Calculated properties

r²SCAN predicts that an O atom (bonded to 1 Ga and 2 Zn; 3.51 Å from the defect) at an O vacancy holding one H (charge +1; as H on metal; the missing O was bonded to 1 Ga and 2 Zn; nearest metals Ga at 1.8 Å, Zn at 2.1 Å, Zn at 2.8 Å, In at 3.1 Å and Ga at 3.7 Å) in amorphous InGaZnO4 of low density (4.75 g/cm³) (remark: such values missed their lab check; a learned potential made the glass) has a ¹⁷O quadrupole coupling C_Q (eQV_zz/h) of 4.57 MHz and a quadrupolar asymmetry of 0.68.